Q: What does r2SCAN meta-GGA give for Ru at the Σ17(410)[001] STGB in fcc Cu (substituting on the most open Cu site, one solute atom per 0.79 nm²) (remark: this method missed its lab check)?
A: The energy change on moving the solute from a substitutional site in bulk Cu to the segregation site is -0.29 eV.